Calculated properties

crystal, space group, theory, total magnetic moment per atom [μB per atom]
F4Ga2Te, "Pmma, orthorhombic", r²SCAN+rVV10, 0.00
GeSSe, "Cc, monoclinic", r²SCAN+rVV10, 0.00
C15 Cu2Mg, -, r2SCAN, 0.00
Ba3O7V2, "I4/mmm, tetragonal", r²SCAN+U, 0.00
IrMn2O6, "Pm, monoclinic", r²SCAN+U, 0.62
RuWO5, P-1, r²SCAN+rVV10, 0.07
Ga2H4K3MnO10, "Cm, monoclinic", r2SCAN, 0.00
Hg2Y, "P6/mmm, hexagonal", r2SCAN, 0.08